Task: estimate the r²SCAN+rVV10 result for the Cu monomer on Mo(110) with a quarter of the first-layer atoms replaced by Pb (remark: the added element's arrangement is assumed).
Answer: d_TS(ad–Mo), shortest, lowest-barrier hop 2.37 Å, perpendicular height at the transition state for the most favourable hop, referenced to the clean surface's highest atom 1.51 Å, Bader charge at the transition state for the most favourable hop -0.11 e and magnitude of the adatom's Hirshfeld spin moment at the transition state of the lowest-barrier hop 0.00 μB